crystal	case	functional	remark	result
adsorbate-free Sb-terminated Si(001) surface with 2×1 periodicity	neutral Sn atom on Si's site, 2.36 nm² cell	RPBE//r2SCAN+rVV10	r2SCAN+rVV10 missed its lab check; includes a rearrangement of the surface	E_seg, 9th → 3rd layer, under a dimer row (negative if favorable) 0.14 eV
clean Si(001)-2x1 surface whose first and second atomic layers are Ge	neutral In atom on Si's site, 2.36 nm² cell	RPBE//r2SCAN+rVV10	r2SCAN+rVV10 missed its lab check; includes a rearrangement of the surface	E_seg, 9th → 3rd layer, under a dimer row (negative if favorable) -0.76 eV; segregation energy to the 4th atomic layer from the 9th, under a dimer row (negative = energetically favored) -0.29 eV
adsorbate-free Sb-terminated Si(001) surface with 2×1 periodicity	neutral Sb atom on Si's site, 2.36 nm² cell	r2SCAN+rVV10	this method missed its lab check; includes a rearrangement of the surface	E_seg, 9th → 3rd layer, under a dimer row (negative if favorable) 0.14 eV
H-covered Si(001)-2×1	neutral Te atom on Si's site, 2.36 nm² cell	HSE06-D3(BJ)//r2SCAN+rVV10	r2SCAN+rVV10 missed its lab check; includes a rearrangement of the surface	E_seg, 9th → 3rd layer, under a dimer row (negative if favorable) -0.41 eV